First-principles data

- Cd<sub>2</sub>SSe (P-4m2), under biaxial strain of +1.5% in the (001) plane: PBEsol out-of-plane strain normal to (001) -2.242 %
- RuCoAl<sub>2</sub> intermetallic (P4/mmm), under biaxial strain of -2.4% in the (001) plane: r²SCAN out-of-plane strain normal to (001) 2.047 %
- tetragonal SrTiO3 (I4/mcm), +0.75% biaxial strain in the (001) plane: PBEsol out-of-plane strain normal to (001) -0.503 %
- CuZnCl4 (P-4m2), -2.25% biaxial strain in the (001) plane: PBE+D3(BJ) out-of-plane strain normal to (001) 2.971 %